Calculated properties

ordered Zn₀.₅Cd₀.₅S₀.₅Te₀.₂₅Se₀.₂₅ (Fmm2, no. 42), 1 + 1 superlattice / GLLB-SC / CBM effective mass: 0.14 m_0
ordered In₀.₂₅Ga₀.₅Al₀.₂₅As₀.₅P₀.₅ (Pm, no. 6), 1 + 1 superlattice / r2SCAN meta-GGA / CBM effective mass: 0.12 m_0